compound & space group & case & theory & result \\
\hline
tetragonal NiSi$_{3}$Sr & I4mm & - & r2SCAN & superconducting energy gap 0.13 meV; relative spread of the superconducting gap 66 %; London length λ$_{L}$ 49 nm; coherence length 800 nm; electronic heat capacity coefficient renormalised by electron-phonon coupling 5.4 mJ/(K² mol of formula units); spin-summed Fermi-level DOS 0.32 per eV per atom \\
cubic AlAs$_{4}$In$_{3}$ & P$\bar{4}$3m & - & r2SCAN & hole Fröhlich mass 0.56 m₀; Fröhlich effective mass for electrons 0.053 m₀ \\
Gd3BiO7 & Cmcm & at 300 K & r2SCAN & phonon frequency at 50% of cumulative κ$_{lat}$ (grain size 100 nm) 61 cm⁻¹; phonon frequency at 90% of cumulative κ$_{lat}$ (grain size 100 nm) 363 cm⁻¹ \\
tetragonal Cu$_{2}$FeSe$_{4}$Si & I$\bar{4}$2m & for T = 300 K & r2SCAN & phonon thermal conductivity 6.1 W m⁻¹ K⁻¹; lattice thermal conductivity κ$_{l}$ in the absence of isotopic disorder 6.2 W m⁻¹ K⁻¹; lattice thermal conductivity including grain-boundary scattering (100 nm grains) 2.7 W m⁻¹ K⁻¹; phonon thermal diffusivity 3.3 mm²/s; volumetric heat capacity at constant volume 1.83 MJ/(m³ K); heat-capacity-weighted mean anharmonic linewidth relative to frequency (%) 1.8 \\